DFT results

compound	case	method	remark	threshold recoil energy [eV]	ratio of the threshold recoil energy T_th to the fixed-atom removal energy E_rem
rearranged form of amorphous SiO2 with OH, then modified (added HF: 0.7 per nm²)	recoil ejection of F from the surface, F knocked outward at 0° to the surface normal, starting 1.47 Å below the highest atom, 1 F-Si bond to the substrate, 1.45 nm² supercell at 0 K	r2SCAN molecular dynamics	not checked against measurements; a learned potential made the glass	8.71	1.23
hydrogen-terminated Si0.5Ge0.5 (100)-(2×1) with singly capped dimer atoms, modified by adding 1.6 × 10¹⁴ cm⁻² of HF	recoil ejection of F from the surface, F knocked outward at 0° to the surface normal, starting 0.23 Å below the highest atom, 1 F-Si bond to the substrate, 1.22 nm² supercell at 0 K	r2SCAN molecular dynamics	not checked against measurements	7.74	1.23
clean Si(100)-p(2×2) (buckled dimers) + 0.8 HF/nm²	recoil ejection of H from the surface, H knocked outward at 0° to the surface normal, starting 0.07 Å below the highest atom, 1 H-Si bond to the substrate, 1.18 nm² supercell at 0 K	r2SCAN molecular dynamics	this method missed its lab check on differences between elements' cohesive energies	3.57	1.03
aminated monoclinic HfO2(001), with 3.8 bridging NH2 and 3.8 bridging OH per nm²	recoil ejection of NH2 from the surface, NH2 recoiling as a unit along the outward normal, bound to the surface by 2 N–Hf bonds, its N initially 0.82 Å below the uppermost atom, 1.06 nm² supercell at 0 K	r2SCAN molecular dynamics	not checked against measurements; the threshold for a recoil of one of its atoms alone could be quite different	5.79	1.16
clean Al(100) surface	recoil ejection of Al from the surface, kick 50° from the outward normal at a random open azimuth to the Al atom, which has 8 Al-Al bonds to the surface and is outermost, 1.27 nm² cell at 0 K	r2SCAN molecular dynamics	this method missed its lab check on differences between elements' cohesive energies; it passes close to another atom	7.74	1.84
structurally rearranged model of a-Si3N4 with F and NH species	recoil ejection of SiF from the surface, SiF recoiling as a unit along the outward normal, bound to the surface by 3 Si–N bonds, its Si initially 1.49 Å below the uppermost atom, 1.16 nm² supercell at 0 K	r2SCAN molecular dynamics	not checked against measurements; a learned potential made the glass; the threshold for a recoil of one of its atoms alone could be quite different	16.1	1.31
initially bare TiN(100), then modified (N replaced by 3 Cl: 2.8 per nm²)	recoil ejection of Cl from the surface, 0.71 nm² slab at 0 K, outermost Cl launched along the outward normal, 2 bonds to substrate Ti	r2SCAN molecular dynamics	not checked against measurements; the fragment may still share charge with the slab where its flight was stopped	6.81	1.38
H/Cu(111) at a coverage of 18.2 atoms/nm²	recoil ejection of H from the surface, 0.66 nm² slab at 0 K, outermost H launched along the outward normal, 3 bonds to substrate Cu	r2SCAN molecular dynamics	this method missed its lab check on differences between elements' cohesive energies	2.42	1.01
bare AlN(10-10)	recoil ejection of N from the surface, kick along the outward normal to the N atom, which has 3 N-Al bonds to the surface and is outermost, 0.93 nm² cell at 0 K	r2SCAN molecular dynamics	not checked against measurements	10.8	1.20
H/Mo(110) at a coverage of 4.8 atoms/nm²	recoil ejection of H from the surface, 0.84 nm² slab at 0 K, outermost H launched along the outward normal, 3 bonds to substrate Mo	r2SCAN molecular dynamics	this method missed its lab check on differences between elements' cohesive energies	3.16	1.00
monolayer of MoS2, then modified (added O: 5.7 per nm²)	recoil ejection of MoO6S from the surface, COM kick to MoO6S along the outward normal, 1 Mo-O bond to slab, group's Mo at depth 2.66 Å from topmost atom, A_cell = 1.40 nm², T = 0 K	r2SCAN molecular dynamics	not checked against measurements; may be off, as the trajectory didn't conserve energy well; the threshold for a recoil of one of its atoms alone could be quite different	2.34	0.79
H/Ru(0001) at a coverage of 5.3 atoms/nm²	recoil ejection of H from the surface, 0.76 nm² slab at 0 K, outermost H launched along the outward normal, 3 bonds to substrate Ru	r2SCAN molecular dynamics	this method missed its lab check on differences between elements' cohesive energies	2.96	1.01
bare α-Al2O3(0001)	recoil ejection of Al from the surface, 1.37 nm² slab at 0 K, outermost Al launched along the outward normal, 3 bonds to substrate O	r2SCAN molecular dynamics	not checked against measurements	16.9	1.18
fluorinated MgO(111), with 13.1 bridging F per nm²	recoil ejection of F from the surface, kick along the outward normal to the F atom, which has 3 F-Mg bonds to the surface and is outermost, 0.91 nm² cell at 0 K	r2SCAN molecular dynamics	not checked against measurements; the fragment may still share charge with the slab where its flight was stopped	9.01	1.13
W(110), with half a layer of O in threefold hollows (2×1)	recoil ejection of O from the surface, 1.13 nm² slab at 0 K, outermost O launched along the outward normal, 3 bonds to substrate W	r2SCAN molecular dynamics	this method missed its lab check on differences between elements' cohesive energies	7.56	1.02
fluorinated monoclinic ZrO2(001), with 7.5 bridging F per nm²	recoil ejection of F from the surface, 1.07 nm² slab at 0 K, outermost F launched along the outward normal, 2 bonds to substrate Zr	r2SCAN molecular dynamics	not checked against measurements; the fragment may still share charge with the slab where its flight was stopped	8.03	1.14
bare GaAs(110)	recoil ejection of As from the surface, kick 25° from the outward normal at a random open azimuth to the As atom, which has 3 As-Ga bonds to the surface and is outermost, 1.35 nm² cell at 0 K	r2SCAN molecular dynamics	not checked against measurements	8.78	1.53